Calculations on zinc blende ZnO with uncompensated vacancies on 2.08% of the O sites (fully relaxed Zn48O47 supercell) with r2SCAN+rVV10 (remark: not checked against measurements) yield a total energy difference with respect to the wurtzite phase of 15.6 meV per formula unit.

With DFT (PBEsol), we obtain for Al0.67Sc0.33N in the zinc blende structure with zinc occupying 12.5% of the cation sites and compensating vacancies at 4.17% of the nitrogen sites (fully relaxed, single Al26Sc16Zn6N46 SQS) (remark: not checked against measurements) a total energy difference with respect to the wurtzite phase of 100.5 meV per formula unit.